Simulation summary

rhombohedral CoGe [#166], +1% biaxial strain in the (11-20) plane, other dimensions held by GGA-PBEsol -> electronic density of states near the Fermi level (within about 0.2 eV) 0.838 states/eV per atom, Fermi-surface average of vF 3.447 10⁵ m/s, spin polarization near EF -20.84 %, maximum atom-resolved spin moment 0.297 μ_B, elastic strain energy 3.069 meV per atom, mean in-plane stress (negative in compression) 4.147 GPa
AuBiH4 [Cmmm], at 4.5 GPa by r2SCAN+D3(BJ) (remark: doubtful: the k-mesh, or the interpolation on it, may be too coarse) -> electronic density of states near the Fermi level (within about 0.2 eV) 0.199 states/eV per atom